formula	case	functional	remark	result
α-cristobalite SiO2(101) with 4.9 single silanols per nm²	reacted Sb(NMe2)3 (turned into C6H19N3Sb (with H from the slab, on O)), coverage 0.61 per nm²	r²SCAN on r²SCAN+rVV10 geometries	other products may be lower	change in the vacuum energy level from the adsorbate-free to the adsorbate-covered surface -0.84 eV
the gas-phase reaction Ta(NtBu)(NMe2)3 + HF → Ta(NtBu)F(NMe2)2 + HNMe2	-	ωB97M-V//PBE0-D3(BJ)	not checked against measurements	ΔH(298 K) of reaction -90.1 kJ mol⁻¹; ΔG (298 K, 1 bar) -102 kJ mol⁻¹; ΔG (500 K, 1 bar) -110 kJ mol⁻¹; ΔG (700 K, 1 bar) -119 kJ mol⁻¹
amorphous In-Ga-Zn oxide (In:Ga:Zn = 3:2:1)	In atom (bonded to 5 O and 1 H; to 5 O without the defect; 1.92 Å from the defect) at interstitial H (charge -1; as H on metal; nearest metals In at 1.9 Å, In at 1.9 Å, Zn at 2.7 Å, In at 3.2 Å and In at 3.3 Å)	LAK on r²SCAN geometries	such values missed their lab check, which had only other elements; a learned potential made the glass; usually not the lowest form at this charge	¹¹⁵In NMR quadrupolar coupling parameter C_Q 189 MHz
reaction [Co(H₂O)₆]²⁺ + CH₄N₂S ⇌ [Co(CH₄N₂S)(H₂O)₅]²⁺ + H₂O in aqueous solution	ligand, in any protonation state: thiourea	PBE0-D3(BJ)/SMD//B3LYP-D4 with no outer waters	the same calculation in ωB97M-V/SMD missed its lab check; the method's mean absolute error on like measurements is 8.8 log units	log K for binding at 25 °C 1.2